Computed values

[DFT-r2SCAN] Li7Nb9O18 (lithium niobium oxide) in Cm, No. 8, no spin: volume per atom = 10 Å³/atom